DFT results

LAK on r2SCAN geometries run on amorphous oxide with a metal composition of In:Ga:Zn = 1:3:2, O atom (bonded to 1 In and 2 Ga at 1.86 to 2.24 Å), pristine, quenched model 7 (remark: such values missed their lab check; a learned potential made the glass) finished: nuclear quadrupole coupling constant C_Q of ¹⁷O = 5.87 MHz
RPBE//rev-vdW-DF2 run on surface decomposition of SiI3OCH3* to SiI2OCH3* + I* on the Si termination of TaSi2(10-12) (remark: the reactant is unbound in this method, so this means little) finished: activation energy from the adsorbed reactant = 0.30 eV
scalar-relativistic LDA run on Na + Os system (two neutral atoms in free space), most stable electronic state found, E = 0 for the dissociated atoms (remark: not checked against measurements; lacks spin-orbit coupling, which matters here) finished: interaction energy at a separation of 0.9 Å = 147.5 eV, interaction energy at a separation of 1 Å = 93.73 eV, interaction energy at a separation of 1.1 Å = 59.30 eV, interaction energy at a separation of 1.2 Å = 37.63 eV, interaction energy at a separation of 1.3 Å = 23.80 eV, interaction energy at a separation of 1.4 Å = 14.99 eV
r2SCAN+rVV10 run on PCl3 adsorbed on hydroxylated monoclinic HfO2(-111), with 2.3 terminal OH and 2.3 bridging OH per nm², coverage 0.76 per nm², intact (remark: at best metastable, as a reacted form is lower in r2SCAN+rVV10) finished: net atoms-in-molecules (Bader) charge on the adsorbate = 0.00 e, adsorbate-induced shift of the vacuum level = -0.09 eV
optB88-vdW//rev-vdW-DF2 run on reaction Co(tmeda)Cl2* + Al* → Co(tmeda)Cl* + AlCl* on Al/Co-terminated CoAl(110), tmeda: tetramethylethylenediamine (remark: the same calculation in rev-vdW-DF2 missed its lab check; the path may rise further; only an estimate, as no saddle converged; further bonds break past the saddle) finished: activation energy E_a (reference: reactants adsorbed separately) = 0.66 eV
ωB97M-V/SMD//B3LYP-D4 with no outer waters run on aqueous-phase [Cu(C5H7O2)(OH)(H2O)2], square pyramidal, doublet, ligand bound by 2 carbonyl O; ligand, in any protonation state: acetylacetonate finished: lowest Wiberg bond order from Cu to the ligand's carbonyl O = 0.21, highest Wiberg bond order from Cu to the ligand's carbonyl O = 0.22, Wiberg bond order of the Cu–hydroxide bond = 0.30, lowest Wiberg index between copper and an aqua ligand = 0.05, largest Wiberg index between copper and any aqua ligand = 0.14
HSE06 ΔSCF on r2SCAN+rVV10 geometries run on α-cristobalite SiO2(101) slab with single (Q3) silanols at a coverage of 4.9 nm⁻², Hf atom (in H3HfO3; bonded to 3 O, and to 2 O of the surface) of the adsorbed product of the step O-HfCl(OH)2* + H2O → O-Hf(OH)3* + HCl (earlier: HfCl4 binds at O-H and loses Cl as HCl, then H2O replaces the grafted group's Cl with OH, releasing HCl (twice)), 0.61 nm⁻² coverage (remark: its lab check passed, but had no case like this; its calibration, in a metal, may not carry over; the product may have lower forms; less sure for a transition metal in a compound) finished: Hf 4f7/2 core ionization energy (relative to the vacuum level of the surface with no adsorbate, calibrated using one experimental peak) = 22.88 eV
HSE06 on r2SCAN+rVV10 geometries run on t-phase Hf0.5Zr0.5O2 (space group P42/nmc) with 18.8 cation% Ti, cell and ions relaxed to zero stress, single Hf13Zr13Ti6O64 SQS cell (remark: the same calculation in r2SCAN+rVV10 missed its lab check; the tetragonal cell is distorted, and is tetragonal only on average) finished: relative energy (polar Pca2_1 phase = 0) = -1.1 meV per formula unit
RPBE run on silicon dangling bond back-bonded to three silicon atoms near the interface of Al2O3 with Si(001), 0.9 Å into the Si from interface 1, the upper (001) face of Si against Al2O3, total charge 0, reaction: Si• + HF → Si-F + H (remark: one path at one site in one model; the released atom ends up bonded, not free; not checked against measurements) finished: ΔE_FS vs. DB⁰ + HF(g) = 0.36 eV, ΔE of reaction, isolated reactants to isolated products = 1.13 eV
PW6B95-D3(BJ)//ωB97X-D3(BJ) run on insertion reaction Al(CH3)2Cl + SiF2 → Al(SiClF2)(CH3)2 in the gas phase finished: ΔH_rxn at 298 K = -65.8 kJ/mol
ωB97M-V/SMD//B3LYP-D4 run on Zr–O bond cleavage in Zr(OH)3-OZr(OH)3 (a cluster model of ZrO2) by OH⁻ in aqueous solution, 3 more waters included explicitly, 1 mol dm⁻³ etchant, proceeds by hydrolysis (remark: this method missed its lab check; the metal has fewer neighbors than in many solids, so may react far more easily than its film; the metal may hold too few waters; ωB97M-V's barriers on metals are below measured ones; forms with a further bridge, which can be much lower, were left out) finished: gas-phase electronic term ΔE‡_gas of the Gibbs energy of activation at 25 °C = 16.9 kJ/mol, ΔΔG‡_solv (continuum model, 25 °C) = 24.5 kJ/mol, ΔZPE‡ at 25 °C = 3.1 kJ/mol, thermal enthalpy correction to ΔG‡ (excluding ZPE) at 25 °C = -4.8 kJ/mol, activation entropy term −TΔS‡ at 25 °C = 9.6 kJ/mol
ωB97M-V/C-PCM//B3LYP-D4 run on the aqueous cleavage of the Ga-O bond of Ga(OH)2(H2O)-OGa(OH)2(H2O) (a cluster model of Ga2O3) by H2PO4⁻, 3 further explicit waters, etchant at 1 mol/L, a path on which the metal first binds the new group (remark: this method missed its lab check; the change with temperature is unreliable; the metal has fewer neighbors than in many solids, so may react far more easily than its film; the metal may hold too few waters; ωB97M-V's barriers on metals are below measured ones; forms with a further bridge, which can be much lower, were left out) finished: log10 of the reaction rate per bond in 1/s from the Eyring equation at 80 °C with 1 M etchant = 9.4, log10 of the reaction rate per bond in 1/s from the Eyring equation at 160 °C with 1 M etchant = 10.0
HSE06 on r2SCAN+rVV10 geometries run on polar orthorhombic (Pca21) ZrO2 with Gd on 3.12% of the cation sites and Nb on 3.12% of the cation sites, stress-free, one quasi-random Zr30GdNbO64 cell, uniform polarization reversal through the tetragonal structure (remark: not checked against measurements) finished: energy barrier for polarization reversal = 34.7 meV per formula unit
ωB97X-D3(BJ) run on gas-phase ligand-exchange reaction SiH2I2 + SiH2Cl2 → SiHClI2 + SiH3Cl finished: S(TS) − S(separated reactants) at 298 K and 1 bar on the singlet spin surface = -166.3 J/(mol K), ΔE_ZPE (singlet TS minus separated reactants) = 2.5 kJ/mol
r2SCAN run on Mo (Im-3m), under (110)[1-10] shear, all other stress components relaxed finished: shear modulus G at small strain = 162 GPa
r2SCAN + Landauer transport run on Σ11 (441)/(-2-25)[1-10] asymmetric tilt grain boundary in fcc Ir (remark: this method missed its lab check; may not be converged) finished: area-normalized resistance = 0.589 fΩ m², average electron reflection coefficient, incident from the (441) grain = 53.9 %, average electron reflection coefficient, incident from the (-2-25) grain = 54.5 %, ballistic Landauer conductance per unit area = 0.9212 ×10¹⁵ S/m²
optB86b-vdW run on antiparallel-stacked ZrSe2 bilayer (interlayer sliding, AbC AcB → AbC BaC), ε_xx = ε_yy = +4%, atomic planes listed from the bottom, A/B/C for anions and a/b/c for cations (remark: not checked against measurements; sensitive to the choice of valence shells) finished: energy per unit length of a shear soliton (FK model) = 0.597 eV/nm, E_DW (tensile wall, FK model) = 0.896 eV/nm, FK-model width of a tensile domain boundary = 6.24 nm
r2SCAN run on amorphous oxide with a metal composition of In:Ga:Zn = 10:1:1, O atom (bonded to 3 In; 3.04 Å from the defect) at interstitial H (charge +1; as a hydroxyl; nearest metals In at 2.6 Å, In at 2.7 Å, In at 2.8 Å, Ga at 3.0 Å and In at 3.2 Å) (remark: such values missed their lab check; a learned potential made the glass) finished: nuclear quadrupole coupling constant C_Q of ¹⁷O = 5.37 MHz, η (EFG) = 0.20
B3LYP-D4/C-PCM run on first transition state (TS1) along the pathway by which HF breaks the Si–Ge bond of SiH(GeH3)F-GeH3 (a cluster representing SiGe) in water, 3 further explicit waters, etchant at 1 mol/L, associative path; at this point: Si-F forms and H transfer finished: internuclear distance of the scissile Si–Ge bond to the leaving group = 2.392 Å, absolute value of the imaginary frequency = 155 cm⁻¹, incipient Si–F bond length = 2.351 Å, entering group–reaction centre–leaving group angle = 84 deg
LAK + Boltzmann transport with a constant mean free path run on ZrRuP (Pnma), r2SCAN structure, axes b < a < c (remark: not checked against measurements) finished: transverse Lorentz-force magnetoresistance Δρ/ρ (mean over three axes, B × MFP = 100 T nm) = 0.73 %, transverse Lorentz-force magnetoresistance Δρ/ρ (mean over three axes, B × MFP = 1000 T nm) = 30 %, orbital Δρ_∥/ρ_0 averaged over three axes at Bℓ = 100 T·nm = 0.49 %, orbital Δρ_∥/ρ_0 averaged over three axes at Bℓ = 1000 T·nm = 18 %
r2SCAN run on WSi2 (I4/mmm), free-standing (110) slab, 0.23 nm thick,, thickness of 1 atomic plane (remark: magnetic here, unlike the bulk, perhaps spuriously) finished: N(E_F) = 0.651 states/(eV atom)
transition-state theory on r2SCAN+rVV10 run on bare W(110), HfCl4 adsorbed on a full inhibitor layer of butylamine (bound by BuNH2 → C4H10N* + ½ H2; 6.1 per nm²), less one molecule per cell,, 1.48 nm² cell (remark: not checked against measurements; with estimated vibrations) finished: log10 of the first-order rate constant for molecular desorption in s⁻¹ at 150 °C = 12.7
r2SCAN-D4//ωB97X-D3(BJ) run on gas-phase dissociative electron attachment e⁻ + InMe2(NSi2H6) → InMe2⁻ + NSi2H6 (remark: not checked against measurements) finished: thermochemical threshold E_th(0 K) = 2.26 eV
rev-vdW-DF2 run on the reaction SiClF* → SiF* + Cl* on Ni/Si-terminated NiSi(010) (axes b < a < c) (remark: not checked against measurements) finished: reaction energy with each species adsorbed separately = -0.30 eV